Formula, Space group, Case, Method, Remark, Voronoi atomic spin population ρ [electrons]
m-HfO₂, -, "complex of a F dopant on an O site and an Y dopant on a Hf site, charge -1, spin 1/2, on the O site with 3 Hf at a mean 2.08 Å, about C1 symmetry, nucleus: Hf with 7 O at 2.04 to 2.26 Å, 5.65 Å from the atom with the most spin", DD-PBE0 on HSE06 geometries, -, 0.011
4H-SiC, P63mc, "Be on Si's site next to Ga on Si's site, 4H polytype, charge 0, spin 1/2, on the hexagonal site of Si and the hexagonal site of Si, about C1 symmetry, nucleus: Si with 4 C at 1.85 to 1.91 Å, 1.87 Å from the atom with the most spin", PBEsol on HSE06 geometries, not fully relaxed; probably depends on the cell's size, 0.005